When an extra oxygen atom in an interstitial position near the SiO2/SiC(11-20) boundary (4H polytype) (1.7 Å into the 4H-SiC from interface 2, bonded to 3 Si at charge +2, bonded to 1 C + 1 Si at charge -2) is calculated with TASK (remark: one site in one model; includes a wider rearrangement of the stack; the defect moves or rebonds away from this site; not converged with the cell's size; the same calculation in HSE06 missed its lab check), the transition level above valence band of 4H-SiC (+2/0) is 0.80 eV.